Computed values

Mn substituting for Al at the RuAl(110)/Ta-terminated WC-type TaN(0001) coincidence interface (1.51 nm² of interface per solute atom, surface cell ratio 6:10, relative rotation 24.7°, residual TaN strain 1.6% / -0.5%) was studied in DFT (PBEsol) (remark: not checked against measurements; an idealized interface, with no sites tried inside the TaN), where its E_seg,min (from a substitutional site in bulk RuAl, negative if bound) equals -0.06 eV.

Within DFT (r2SCAN), W_Al substitution at the metastable configuration of the coincidence-site-lattice interface between RuAl(110) and O-terminated α-quartz SiO2(0001) (1.26 nm² of interface per solute atom, surface cell ratio 10:6, relative rotation 0°, residual SiO2 strain 1.1% / -1%) (remark: not checked against measurements; an idealized interface, with no sites tried inside the SiO2; the partner has distorted; the clean interface may be only metastable; may not be fully relaxed; the host has moments that may be an artifact; the interface was relaxed in a higher electronic state) is found to have an E_seg,min (from a substitutional site in bulk RuAl, negative if bound) of 0.41 eV.